Calculated properties

We ran ωB97M-V/SMD//B3LYP-D4 with 12 explicit outer waters on the solution-phase equilibrium C<sub>6</sub>H<sub>12</sub>NO<sub>4</sub>⁻ + [Cu(H<sub>2</sub>O)<sub>6</sub>]²⁺ ⇌ [Cu(C<sub>6</sub>H<sub>12</sub>NO<sub>4</sub>)(H<sub>2</sub>O)<sub>2</sub>]⁺ + 4 H<sub>2</sub>O (solvent: water) (ligand, in any protonation state: bicinate) (remark: this method missed its lab check; the method's mean absolute error on like measurements is 2.5 log units) and found that its log10 of the binding constant at 25 °C is 14.3 and its standard Gibbs energy of reaction at 25 °C is -81.4 kJ/mol.